Simulation summary

EuZrSe3 (space group Pnma)
functional: r²SCAN
remark: the magnetic order is undecided
maximum on-site magnetic moment: 6.81 μB
magnetisation μ0M: 0.00 T
magnitude of the spin polarisation of the Fermi-level density of states: 0.0 %
lowest energy among non-FM spin configurations, referenced to FM: -1 meV per magnetic atom

K3CuF5 (space group C2/c)
functional: r²SCAN
maximum on-site magnetic moment: 0.73 μB
magnetisation μ0M: 0.00 T
lowest energy among non-FM spin configurations, referenced to FM: -2 meV per magnetic atom

NaCrPO4 (space group I-4)
functional: r2SCAN+U+rVV10
remark: the magnetic order is undecided
maximum on-site magnetic moment: 3.07 μB
magnetisation μ0M: 0.50 T
lowest energy among non-FM spin configurations, referenced to FM: 0.0 meV per magnetic atom

Na2Cr2GeO6 (space group C2)
functional: GGA-PBE
maximum on-site magnetic moment: 2.33 μB
magnetisation μ0M: 0.00 T
lowest energy among non-FM spin configurations, referenced to FM: -62 meV per magnetic atom

LiNi7 (space group Fm-3m)
functional: r²SCAN
maximum on-site magnetic moment: 0.76 μB
magnetisation μ0M: 0.62 T
magnitude of the spin polarisation of the Fermi-level density of states: 67 %
lowest energy among non-FM spin configurations, referenced to FM: 55 meV per magnetic atom

kagome KV3Sb5
functional: r2SCAN+rVV10
maximum on-site magnetic moment: 1.18 μB
magnitude of the spin polarisation of the Fermi-level density of states: 32 %

CoIr (space group P4/mmm)
functional: r²SCAN
maximum on-site magnetic moment: 1.99 μB
magnetisation μ0M: 0.00 T
magnitude of the spin polarisation of the Fermi-level density of states: 0.0 %
lowest energy among non-FM spin configurations, referenced to FM: -66 meV per magnetic atom

V2O3(OH) (space group Pmc21)
functional: r2SCAN+U+rVV10
maximum on-site magnetic moment: 1.42 μB
magnetisation μ0M: 0.52 T
lowest energy among non-FM spin configurations, referenced to FM: 7 meV per magnetic atom